## TiIr [Cmmm]
MACE-MPA-0 (machine-learned potential) results
Hill-averaged shear modulus G$_H$: 64.20 GPa
Hill-averaged Young's modulus: 175.4 GPa
polycrystalline Poisson's ratio ν (Hill average): 0.366
longitudinal wave velocity of the polycrystalline aggregate: 4.773 km s⁻¹
polycrystalline shear wave velocity: 2.193 km s⁻¹
elastic-constant Debye temperature T$_D$: 298.8 K

## orthorhombic Ti$_2$RuSi$_2$ [Immm, orthorhombic], under biaxial strain of -0.8% in the (001) plane
PBEsol+DMFT results
maximum PM-phase persistent d-shell moment: 0.115 μ_B
maximum instantaneous local moment of a d shell: 1.625 μ_B
m*/m$_{band}$: 1.165